Simulation summary

Task: estimate the r2SCAN result for a neutral Nb-on-Zr antisite (site 4 of 4) in Zr4TiNbN6 (space group P3m1) (48-atom cell) (remark: doubtful: the cells may differ in a second way, such as a distortion that only some of them made, so their differences needn't come from the stated change).
Answer: average DOS within approximately ±0.4 eV of the Fermi level 0.351 states/eV per atom

Q: What does vdW-DF-C09 give for a Mg-on-Sc substitution (8-fold site) in ZnPt2IrSc4 (space group R-3m) (1 out of 16)?
A: The average DOS within approximately ±0.4 eV of the Fermi level is 0.532 states/eV per atom.

Q: What does BEEF-vdW give for a neutral Sb-on-Au antisite in Ni3AuSb8 (space group R-3) (48-atom cell)?
A: The average DOS within approximately ±0.4 eV of the Fermi level is 0.431 states/eV per atom.

Task: estimate the PBEsol result for a B-on-C substitution (next to 6 Ti) in Al2TaTi3C2 (space group P3m1) (doped with 25% boron).
Answer: average DOS within approximately ±0.4 eV of the Fermi level 0.481 states/eV per atom

Task: estimate the r2SCAN result for a neutral Ga-on-Mg antisite defect in GaCuPdY3Mg3 (space group P3) (27-atom supercell).
Answer: average DOS within approximately ±0.4 eV of the Fermi level 0.653 states/eV per atom

Task: estimate the PBEsol result for Ni2Mn (space group I4_1/amd).
Answer: average DOS within approximately ±0.4 eV of the Fermi level 0.988 states/eV per atom, spin polarization around the Fermi energy 30.42 % and largest atomic spin magnetic moment 3.088 Bohr magnetons

Task: estimate the PBEsol result for an Au-on-Pd substitution (site 2 of 3) in Sn3InPd4Ba2 (space group C222) (1 out of 12).
Answer: average DOS within approximately ±0.4 eV of the Fermi level 0.586 states/eV per atom

Task: estimate the r2SCAN result for Ni substituting for Au (site 3 of 3) in Pd2Au5Zn (space group Pbam) (1 in 20).
Answer: average DOS within approximately ±0.4 eV of the Fermi level 0.355 states/eV per atom

Q: What does HSE06 give for a neutral Mo vacancy defect in ZnPd6Mo (space group P4/mmm) (32-atom supercell)?
A: The average DOS within approximately ±0.4 eV of the Fermi level is 0.545 states/eV per atom.

Q: What does SG4 give for a neutral O vacancy defect (next to 2 Cu and 4 Mg) in GaCuMg6O8 (space group P4/mmm) (32-atom supercell)?
A: The average DOS within approximately ±0.4 eV of the Fermi level is 0.003 states/eV per atom.

Q: What does SOGGA give for Al4Cu2Rh (space group Cmmm)?
A: The average DOS within approximately ±0.4 eV of the Fermi level is 0.233 states/eV per atom.

Q: What does r2SCAN give for a neutral Ag vacancy defect in AgCa2 (space group I4/mcm) (24-atom supercell)?
A: The average DOS within approximately ±0.4 eV of the Fermi level is 0.756 states/eV per atom.

Q: What does r2SCAN+D3(BJ)-ATM+SOC give for a Sn-on-Si substitution (site 4 of 5) in Ge2Si5C (space group Cm) (1 out of 30)?
A: The average DOS within approximately ±0.4 eV of the Fermi level is 0.057 states/eV per atom.

Task: estimate the vdW-DF-cx result for a Pt-on-Cu substitution in Sn4InCu2Au (space group P-3m1) (1 out of 8).
Answer: average DOS within approximately ±0.4 eV of the Fermi level 0.424 states/eV per atom

Task: estimate the rev-vdW-DF2 result for an isolated sheet of PtCoSe4.
Answer: average DOS within approximately ±0.4 eV of the Fermi level 0.798 states/eV per atom

Q: What does HSE03 give for Cu3Cd2Si (space group P6_3/mmc) (remark: doubtful)?
A: The average DOS within approximately ±0.4 eV of the Fermi level is 0.183 states/eV per atom.